First-principles data

Compound, System, Method, Remark, Result
reaction of the OH⁻ anion with Zn(OH)(H2O)2–SH (model compound for ZnS) that cleaves the Zn–S linkage in water, "3 further explicit waters, etchant at 1 mol/L, hydrolysis", PBE0-D3(BJ)/SMD//B3LYP-D4, this method missed its lab check; includes the metal's uptake of water; the metal may hold too few waters, complexation free energy at 25 °C (reactant complex minus separated reactants) -32.7 kJ mol⁻¹; free energy of activation (ΔG‡) measured from the separate reactants for replacing the Zn-S bond with Zn-O at 25 °C 27.9 kJ mol⁻¹; G(product complex) − G(separated reactants) at 25 °C 12.2 kJ mol⁻¹
the aqueous cleavage of the Al-N bond of AlCl2(H2O)-NHAl(OH)2(H2O) (a cluster model of AlN) by OH⁻, "3 further explicit waters, etchant at 1 mol/L, hydrolysis", LC-ωPBE-D3(BJ)/SMD//B3LYP-D4, "this method missed its lab check; includes the metal's uptake of water; the metal may hold too few waters; forms with a further bridge, which can be much lower, were left out", complexation free energy at 25 °C (reactant complex minus separated reactants) -48.3 kJ mol⁻¹; Gibbs free energy of activation for Al–N bond cleavage at 25 °C relative to the separated reactants -8.5 kJ mol⁻¹; G(product complex) − G(separated reactants) at 25 °C -95.6 kJ mol⁻¹